Calculated properties

## Ga4P3As [Pm], neutral As self-interstitial, 32-atom host supercell, chemical potentials taken from the elemental phases
DFT (PBEsol) results
remark: doubtful
formation energy E_f: 3.8 eV

## TlSrSCl [R3m], neutral missing Sr atom, 28-atom supercell
GLLB-SC results
theoretical widest gap in the density of states around EF: 1.914 eV
theoretical electronic gap between occupied and empty levels: 1.800 eV

## Zn2AuLaGe [I4mm], Ni replacing Au, 1/5 substitution
hybrid DFT (HSE06) results
mean density of states in a window of roughly ±0.4 eV centred on EF: 0.327 states/eV per atom

## Ti2WSi2C5 [R3m], neutral missing Si atom (site 1 of 2), 40-atom host supercell, chemical potentials taken from the elemental phases
DFT (PBEsol) results
formation energy E_f: 6.4 eV

## GaZnHf4N2 [P-6m2], neutral missing Hf atom (site 2 of 2), 32-atom supercell
DFT (r2SCAN) results
mean density of states in a window of roughly ±0.4 eV centred on EF: 0.355 states/eV per atom

## ZrTaC, (110) film, about 9 Å thick (on the ordered crystal's own axes), with Si for the outermost C
DFT (PBEsol) results
nearest-neighbor distance averaged over all atoms: 2.216 angstrom
height difference Δz between the highest and lowest atoms: 8.898 angstrom
substituent–host NN distance in the slab: 2.547 angstrom

## Al4GaAsSb4 [R3m]
DFT (r2SCAN) results
cell parameter a: 4.303 angstrom
c-axis lattice parameter: 52.64 angstrom

## Ti3Pt2Zn [Pmma], Mn substituting for Ti (next to 6 Pt, 4 Ti and 2 Zn), 1 in 12
DFT (r2SCAN) results
remark: doubtful
substitution energy E_sub: 0.8 eV

## Rh2CdO4 [Fd-3m], neutral missing Rh atom, 28-atom supercell
mBJ results
M_tot per cell: 3 μB
largest atomic spin magnetic moment: 0.314 μB

## CdMgSSe(1 1 0) surface [P4/mmm], 8.2 Å slab
hybrid DFT (HSE06) results
surface energy per unit area: 0.3 J m-2

## CdCaPH(11-20) surface [P63mc], 10.5 Å slab
HISS results
CBM depth below vacuum: 2.5 eV

## Ga3AlNi4Ca2 [C222]
DFT (PBEsol) results
calculated density: 5.653 g/cm3
nearest-neighbor distance averaged over all atoms: 2.509 angstrom
cell parameter a: 5.697 angstrom
cell length b: 9.982 angstrom
c-axis lattice parameter: 5.693 angstrom
average bond length from Ga to its 4 closest atoms: 2.416 angstrom

## Ag6YMg5 [P2/m], In replacing Mg (site 1 of 3), dopant: In, 20%
DFT (r2SCAN) results
cell parameter a: 4.839 angstrom
cell length b: 6.657 angstrom
c-axis lattice parameter: 7.615 angstrom
mean dopant-site bond length (CN = 14): 3.122 angstrom
ΔV/V (per-atom volumes): 0.724 %

## Fr3As [P63/mmc], neutral O interstitial, 24-atom cell, from the pure elements
DFT (r2SCAN) results
formation energy E_f: -1.7 eV

## SrFeO2Cl [C2/m]
DFT (PBEsol) results
remark: not the ground state; doubtful: the moment doesn't fit the electron count, so bands are partly filled on this k-mesh
mean density of states in a window of roughly ±0.4 eV centred on EF: 0.413 states/eV per atom
spin polarisation of the electronic states near the Fermi level: -44.66 %
largest atomic spin magnetic moment: 3.100 μB

## Ge4SeTeS2 [Pm]
DFT (PBEsol) results
V/N: 22 A^3/atom

## TiPbLa2O6 [R3], F replacing O (site 1 of 2), 1/24 substitution
DFT (r2SCAN) results
M_tot per cell: 0.999 μB
largest atomic spin magnetic moment: 0.261 μB

## Ni4Sr2GeSi(10-10) surface [P-3m1], 7.0 Å slab
hybrid DFT (HSE06) results
theoretical energy gap: 0.0 eV

## Ag3Mg4 [R-3], neutral missing Ag atom, 28-atom supercell
DFT (r2SCAN) results
remark: doubtful: the result may have an error that comes from the set-up or the analysis
average outward displacement of the defect's nearest neighbors: -0.023 angstrom

## Cu4KS3 [P4/mmm], neutral S self-interstitial, 32-atom host supercell, chemical potentials taken from the elemental phases
DFT-LDA results
remark: doubtful: it includes the strain energy of another functional's geometry
formation energy E_f: 1.0 eV

## NiRh3 [I4/mmm]
DFT (r2SCAN) results
remark: doubtful; without LO-TO splitting
highest-frequency Γ mode without LO–TO splitting: 244 1/cm

## SnPdRh2 [I4/mmm]
SCAN results
mean density of states in a window of roughly ±0.4 eV centred on EF: 1.067 states/eV per atom

## InPt3(1 0 0) surface [I4/mmm], 6.1 Å slab
MS-B86bl results
workfunction: 5.0 eV

## Ba2YS3 [C2/m], (010) surface, 18.9 Å film
SG4 results
remark: doubtful: it includes the strain energy of another functional's geometry
surface energy per unit area: 0.9 J m-2